Simulation summary

Within GGA-PBE, orthorhombic tantala (space group Cmmm) (+3% strain along [001], no Poisson relaxation) is found to have a mean distance to the closest neighbouring atom of 1.959 Å, a distance from oxygen to the closest atom in its first coordination shell of 1.907 Å and a distance from oxygen to the furthest atom in its first coordination sphere of 2.223 Å. PbSrNb2O6 (space group P4/mmm) (+2.4% biaxial strain in the (001) plane, other dimensions held) was studied in r²SCAN, where its mean distance to the closest neighbouring atom equals 2.216 Å, its distance from lead to the closest atom in its first coordination shell equals 2.927 Å and its distance from lead to the furthest atom in its first coordination sphere equals 2.928 Å.